Computed values

Hf₂ZrTiN₄ in P2/m, no. 10 (-1% biaxial strain in the (001) plane) was studied in PBE, where its unit cell dimension a equals 5.534 angstrom, its lattice constant b equals 3.153 angstrom, its c-axis lattice parameter equals 5.448 angstrom, its volumetric mass density equals 10.21 g/cm^3, its mean nearest-neighbour distance equals 2.226 angstrom and its shortest N nearest-neighbour distance equals 2.213 angstrom.

TiGeSi2N4O2 in P1 (-2.4% uniaxial strain along [010]) was studied in PBEsol, where its unit cell dimension a equals 5.099 angstrom, its lattice constant b equals 5.297 angstrom, its c-axis lattice parameter equals 5.462 angstrom, its volumetric mass density equals 3.343 g/cm^3, its mean nearest-neighbour distance equals 1.713 angstrom and its shortest O nearest-neighbour distance equals 1.635 angstrom.

HfZrTi₂O₈ in Cmm2, no. 35 was studied in r²SCAN, where its unit cell dimension a equals 6.674 angstrom, its lattice constant b equals 6.687 angstrom, its c-axis lattice parameter equals 6.204 angstrom, its volumetric mass density equals 5.919 g/cm^3, its mean nearest-neighbour distance equals 1.976 angstrom and its shortest Zr nearest-neighbour distance equals 2.079 angstrom.

Within PBE, ZnAl2 in P-3m1 is found to have a unit cell dimension a of 2.826 angstrom, a mean nearest-neighbour distance of 2.826 angstrom and a shortest Zn nearest-neighbour distance of 2.826 angstrom.

Within PBEsol, WTi₃O₈ in P2/m, no. 10 (at 5 GPa) is found to have a unit cell dimension a of 4.644 angstrom, a lattice constant b of 2.888 angstrom, a c-axis lattice parameter of 9.262 angstrom, a volumetric mass density of 6.088 g/cm^3, a mean nearest-neighbour distance of 1.929 angstrom and a shortest Ti nearest-neighbour distance of 1.899 angstrom.

Within PBE+D3(BJ), ZrSnS₂Se₂ in P3m1, no. 156 is found to have a unit cell dimension a of 3.719 angstrom, a c-axis lattice parameter of 11.80 angstrom, a volumetric mass density of 5.075 g/cm^3, a mean nearest-neighbour distance of 2.619 angstrom, a shortest Sn nearest-neighbour distance of 2.602 angstrom and a distance from Sn to its farthest first-shell neighbor of 2.692 angstrom.

BaSrHfZrO6 in R-3m (-1% uniaxial strain along [1-100]) was studied in PBEsol, where its unit cell dimension a equals 5.821 angstrom, its c-axis lattice parameter equals 28.80 angstrom, its volumetric mass density equals 6.921 g/cm^3, its mean nearest-neighbour distance equals 2.233 angstrom, its shortest O nearest-neighbour distance equals 2.054 angstrom and its distance from O to its farthest first-shell neighbor equals 2.082 angstrom.

Within r²SCAN, LiScAuSn in F4̄3m, no. 216 is found to have a unit cell dimension a of 6.663 angstrom, a volumetric mass density of 8.254 g/cm^3 and a mean nearest-neighbour distance of 2.885 angstrom.